wurtzite aluminum nitride (P6_3mc), H_i-B_Al, charge 0, spin 1/2, about Cs symmetry, nucleus: N with 1 B at 1.60 Å and 3 Al at 1.92 to 1.93 Å, 1.6 Å from the atom with the most spin, mean of 2 alike by HSE06 (remark: this charge is never the stable one) → ¹⁴N isotropic hyperfine coupling constant 8.73 MHz, ¹⁴N anisotropic hyperfine constant b (A∥ = a + 2b) 2.45 MHz, ¹⁴N nuclear quadrupole coupling constant 1.53 MHz, η 0.15, N↑ − N↓ in the atom's Voronoi cell 0.048 electrons, PAW-sphere s spin population of the atom 0.003 electrons